Calculated properties

When Ge-site Au in rutile GeO2 (charge 0, spin 1/2, about C2h symmetry, nucleus: Ge with 6 O at 1.82 to 1.93 Å, 2.94 Å from the atom with the most spin, mean of 2 alike) is calculated with PBEsol on HSE06 geometries, the ⁷³Ge NQCC (eQV_zz/h) is -23.4 MHz and the atomic spin population (Voronoi partitioning) is 0.001 electrons.